DD-RSH-CAM gives Ti_{i} in cubic diamond (carbon) (remark: a lower state may be missing; this method missed its lab check) a most positive stable charge state of 2 e and a lowest stable charge state of -2 e.

r2SCAN with HSE06 band edges predicts that P_{In} in w-indium nitride (remark: a further charge may be stable; this method missed its lab check) has a most positive stable charge state of 2 e and a lowest stable charge state of 0.00 e.

DFT-HSE06 predicts that interstitial N in B4C (Cm) (remark: a lower state may be missing; this method missed its lab check) has a most positive stable charge state of 0.00 e and a lowest stable charge state of -1 e.

DFT-HSE06 predicts that Li_{i} in tungstenite (tungsten disulfide) (No. 194) (remark: a lower state may be missing; this method missed its lab check) has a most positive stable charge state of 1 e and a lowest stable charge state of 0.00 e.

r2SCAN with HSE06 band edges gives S on As's site in CuAu-ordered GaAlAs2 (P-4m2) (an ordered alloy) (remark: this method missed its lab check) a most positive stable charge state of 1 e and a lowest stable charge state of 0.00 e.

r2SCAN with HSE06 band edges predicts that Rh_{Zr} in ferroelectric orthorhombic zirconia (remark: a charge may not be stable; the carriers may be the host's own) has a most positive stable charge state of 3 e.

DD-RSH-CAM predicts that B_{i} in cubic magnesium oxide (MgO) (No. 225) (remark: a lower state may be missing; this method missed its lab check) has a most positive stable charge state of 3 e.

DFT-HSE06 gives Sb_{In} in bixbyite indium oxide (No. 206) (at the 8a Wyckoff position with 6 O nearest neighbours, average distance 2.18 Å) (remark: a further charge may be stable) a most positive stable charge state of 2 e and a lowest stable charge state of 0.00 e.

DD-RSH-CAM predicts that Zn_{i} in rhombohedral yttrium oxyfluoride (remark: a further charge may be stable; a lower state may be missing; this method missed its lab check) has a most positive stable charge state of 2 e and a lowest stable charge state of 0.00 e.

DFT-HSE06 predicts that interstitial Cl in wurtzite ZnO (P63mc) (remark: a lower state may be missing; this method missed its lab check) has a most positive stable charge state of 1 e and a lowest stable charge state of -1 e.

r2SCAN with HSE06 band edges predicts that I_{Ge} in diamond-cubic germanium (remark: a charge may not be stable; this method missed its lab check) has a most positive stable charge state of 2 e.

DD-RSH-CAM gives B_{S} in hawleyite (cadmium sulfide) (remark: a further charge may be stable) a most positive stable charge state of 3 e and a lowest stable charge state of -1 e.

r2SCAN with HSE06 band edges predicts that Cr_{Ge} in quartz-type germanium dioxide (remark: this method missed its lab check) has a most positive stable charge state of 2 e and a lowest stable charge state of -1 e.

r2SCAN+rVV10 with HSE06 band edges gives Ni_{Al} in B3 aluminum antimonide (remark: a further charge may be stable; this method missed its lab check) a most positive stable charge state of 0.00 e and a lowest stable charge state of -2 e.

DD-RSH-CAM gives Cu_{i} in hexagonal molybdenum ditelluride (remark: a lower state may be missing; this method missed its lab check) a most positive stable charge state of 1 e and a lowest stable charge state of 0.00 e.

dielectric-dependent range-separated hybrid r2SCAN gives substitutional defect La_Mo in an unsupported 2H-MoS2 sheet one monolayer thick (remark: a further charge may be stable) a maximum stable charge state of 1 e and a most negative stable charge state of -2 e.

DFT-HSE06 predicts that Ba_{Ga} in monoclinic gallium oxide (4i site, CN = 4 (O), mean d = 1.85 Å) (remark: a further charge may be stable; not checked against measurements) has a most positive stable charge state of 2 e and a lowest stable charge state of -1 e.

r2SCAN with HSE06 band edges predicts that W_{Hf} in triclinic ordered Hf0.5Zr0.5O2 (No. 2) (alloy with an ordered atomic arrangement) has a most positive stable charge state of 2 e.

dielectric-dependent range-separated hybrid r2SCAN gives substitutional defect Y_Mo in an unsupported 2H-MoSe2 sheet one monolayer thick (remark: a further charge may be stable) a maximum stable charge state of 1 e and a most negative stable charge state of -2 e.

DD-RSH-CAM predicts that Si_{Se} in orthorhombic GeAsSe (No. 52) (remark: a further charge may be stable) has a most positive stable charge state of 2 e and a lowest stable charge state of -2 e.

DFT-HSE06 predicts that Si_{B} in zinc blende boron arsenide (remark: a further charge may be stable; this method missed its lab check) has a most positive stable charge state of 1 e and a lowest stable charge state of 0.00 e.

DFT-HSE06 gives Cu_{Ga} in zinc blende gallium antimonide (remark: a further charge may be stable; this method missed its lab check) a most positive stable charge state of 0.00 e and a lowest stable charge state of -2 e.

r2SCAN with HSE06 band edges gives C on Al's site in InAl7N8 (Cm) (an ordered alloy, on the 4b site with 4 N neighbours at a mean 1.89 Å) (remark: this method missed its lab check) a most positive stable charge state of 1 e and a lowest stable charge state of -1 e.

DD-RSH-CAM gives interstitial Na in Ta3N5 (Cmcm) (remark: a lower state may be missing; this method missed its lab check) a most positive stable charge state of 1 e and a lowest stable charge state of 0.00 e.